Calculated properties

Crystal, Case, Theory, Remark, Net Si growth per cycle (300 °C) [atoms/nm²], Net Ti growth per cycle (300 °C) [atoms/nm²]
Si-terminated C49-TiSi2(021) (axes a < c < b) under thermal ALD of TiSi2 with Ti(N(CH3)2)4 and Si2H6 pulses in that sequence, "doses: 10 Pa for 2 s then 100 Pa for 10 s, with 5 s purges", a mean-field microkinetic model on RPBE//rev-vdW-DF2 (worse than guessing on published processes), "this model missed its lab check; the model has no sink for the precursor's carbon, so any that stays limits growth; no growth of TiSi2; that may be false, as this functional puts deposition too far uphill", 0.0071, 0.00